Computed values

DFT (PBE) run on ZrHfCN [P3m1] finished: density of states N(E) averaged over approximately E_F ± 0.2 eV = 0.317 states/eV per atom, average Fermi velocity = 5.087 10⁵ m/s
mBJ run on ScGaAl2N4 [Pm], +1.6% biaxial strain in the (001) plane finished: electron effective mass = 0.36 m₀
PET-OMAD-S (machine-learned potential) run on barium indium niobate (Ba2InNbO6) [P4/mmm] finished: bulk elastic modulus = 142 GPa
PBE+D3(BJ) run on SnTiS4 [P3m1], biaxially strained by -1% in the (0001) plane finished: ε_⊥ (normal to the (0001) plane) = 0.565 %